According to transition-state theory on r²SCAN+rVV10, the reaction HfCp(NMe2)3 → C11H22HfN3* + H* (by C-H scission; HfCp(NMe2)3 = (cyclopentadienyl)tris(dimethylamido)hafnium) at a full inhibitor layer of trimethoxy(propyl)silane (bound by Si(nPr)(OMe)3 → SiC6H15O3* + ½ H2; 1.9 per nm²) on Ru(0001) (clean surface) (lateral cell area 1.57 nm², under 10 Pa of gas) (remark: not checked against measurements; an unconfirmed saddle; the inhibitors move aside, over an unknown barrier; with estimated vibrations) has a Arrhenius activation energy of the reaction from the adsorbed state (250 °C) of 1.52 eV, a log10 of the prefactor of the reaction from the adsorbed state in s⁻¹ (250 °C) of 8.4, a log10 of the rate constant of the reaction from the adsorbed state in s⁻¹ (250 °C) of -6.3, a log10 of the reverse rate constant in s⁻¹ (250 °C) of 6.8 and a log10 of the reaction probability per collision (250 °C) of -18.9.
According to transition-state theory on ωB97M-V//r²SCAN+rVV10, the reaction O-H* + Ru(EtCp)2 → O-Ru(EtCp)* + EtCpH (Ru(EtCp)2 = bis(ethylcyclopentadienyl)ruthenium) at a full inhibitor layer of (dimethylamino)trimethylsilane (bound by SiMe3(NMe2) + H* → SiC3H9* + C2H7N; 2.8 per nm²), less one molecule per cell, on a-SiO₂ slab with 4.1 surface OH per nm² (lateral cell area 1.45 nm², under 10 Pa of gas) (remark: not checked against measurements; one patch of a glass that a learned potential made; the slab has a lower form; with estimated vibrations) has a Arrhenius activation energy of the reaction from the adsorbed state (250 °C) of 2.73 eV, a log10 of the rate constant of the reaction from the adsorbed state in s⁻¹ (250 °C) of -15.2, a log10 of the reverse rate constant in s⁻¹ (250 °C) of 2.3, a Arrhenius activation energy of desorption of the gaseous product (250 °C) of 1.20 eV, a log10 of the rate constant of desorption of the gaseous product in s⁻¹ (250 °C) of 6.2 and a log10 of the reaction probability per collision (250 °C) of -26.0.
According to transition-state theory on r²SCAN+rVV10, the reaction O-H* + MoCl5 → O-MoCl4* + HCl at a full inhibitor layer of acetic acid (bound by AcOH + OH* → C2H3O2* + H2O; 5.4 per nm²), less one molecule per cell, on a-Al₂O₃ slab with 7.2 surface OH per nm² (lateral cell area 1.11 nm², under 10 Pa of gas) (remark: not checked against measurements; a surface atom is drawn up, over an unknown barrier; from a constrained structure, not a true saddle; one patch of a glass that a learned potential made; the reference layer relaxed to a lower form; the slab has a lower form; the top may be a constrained point on the way into the layer; with estimated vibrations) has a Arrhenius activation energy of the reaction from the adsorbed state (400 °C) of 2.40 eV, a log10 of the prefactor of the reaction from the adsorbed state in s⁻¹ (400 °C) of 13.2, a log10 of the rate constant of the reaction from the adsorbed state in s⁻¹ (400 °C) of -4.8, a log10 of the reverse rate constant in s⁻¹ (400 °C) of 0.3 and a log10 of the reaction probability per collision (400 °C) of -15.5.
According to transition-state theory on optB88-vdW//r²SCAN+rVV10, the reaction Ru(tmm)(CO)3 → Ru(tmm)(CO)2* + CO* (Ru(tmm)(CO)3 = tricarbonyl(trimethylenemethane)ruthenium) at a full inhibitor layer of butanethiol (bound by BuSH → C4H9* + S* + ½ H2; 2.7 per nm²) on bare W(110) (1.48 nm² cell, gas at 10 Pa) (remark: not checked against measurements; the inhibitors move aside, over an unknown barrier; with estimated vibrations) has a Arrhenius activation energy of the reaction from the adsorbed state (250 °C) of 0.54 eV, a log10 of the rate constant of the reaction from the adsorbed state in s⁻¹ (250 °C) of 5.2, a log10 of the reverse rate constant in s⁻¹ (250 °C) of 3.0 and a log10 of the forward rate per site in s⁻¹, ignoring the reverse reaction (250 °C) of -2.2.
According to transition-state theory on rev-vdW-DF2//r²SCAN+rVV10, the reaction N-H* + MoCl5 → N-MoCl4* + HCl at a full inhibitor layer of pinacolborane (bound by HBpin + H* → BC6H12O2* + H2; 1.7 per nm²), less one molecule per cell, on amorphous Si3N4 with 4.3 NH2 and 4.3 NH per nm² (1.16 nm² cell, gas at 10 Pa) (remark: not checked against measurements; its edge-sharing tetrahedra may be unusually reactive; one patch of a glass that a learned potential made; the slab has a lower form; with estimated vibrations) has a Arrhenius activation energy of the reaction from the adsorbed state (400 °C) of 0.62 eV, a log10 of the rate constant of the reaction from the adsorbed state in s⁻¹ (400 °C) of 8.6, a log10 of the reverse rate constant in s⁻¹ (400 °C) of 10.4 and a log10 of the reaction probability per collision (400 °C) of -0.8.